First-principles data

Calculations on Ag2WBr6 in R-3 (-0.75% biaxial strain in the (0001) plane) with r²SCAN+rVV10 yield an energy relative to the unstrained cell of 0.544 meV/atom and a mean in-plane stress, positive in tension of -0.371 GPa.